Computed values

compound; space group; system; theory; remark; result; measured
SnCSi2O8; C2; +1.5% biaxial strain in the (010) plane; DFT (PBE); -; "cell length a 6.667 Å; b-axis length 6.480 Å; c 7.235 Å; crystallographic density Dx 3.346 g cm⁻³; mean distance to the closest neighbouring atom 1.567 Å; shortest center-to-vertex distance in the Sn coordination polyhedron 1.963 Å"; -
wurtzite GaAs; P63mc; -; HSE06 hybrid DFT; -; theoretical band gap Eg 1.17 eV; GaAs (phase not stated): band gap = 1.42 eV (approximate, undoped)
In2GaAlN4; P3m1; -; SCAN; -; theoretical band gap Eg 0.83 eV; -
Mg2Pb intermetallic; Fm-3m; -; WC; doubtful; electronic DOS in a window of about ±0.2 eV centered on the Fermi energy 0.094 states/eV per atom; -
Sc2Ge2Te5; P-3m1; -1% biaxial strain in the (0001) plane; rVV10; -; "reciprocal of the direction-averaged inverse hole effective mass 0.759 m_0; elastic strain energy 1.523 meV per atom; average in-plane normal stress (+ tensile, − compressive) -0.826 GPa"; -
cobalt platinum fluoride CoPtF4; Cmmm; -; DFT (PBE); -; atomic volume 13.6 Å³/atom; -
cubic perovskite CsCaF3; -; +2% biaxial strain in the (001) plane; DFT-LDA; -; theoretical band gap Eg 6.35 eV; -
α-GeTe; R3m; -0.8% biaxial strain in the (10-10) plane; DFT (PBEsol); without LO-TO splitting; highest-frequency Γ mode without LO–TO splitting 119 cm⁻¹; unstrained GeTe (rhombohedral, R3m): highest zone-centre phonon = 122 cm⁻¹ (A1 mode, Raman)